The (210) face of Ga₄Sb₃As (P-43m) (Ga-terminated, with SbAs beneath, from the bulk band edges) was studied in r²SCAN+rVV10, where its ionization potential equals 4.59 eV.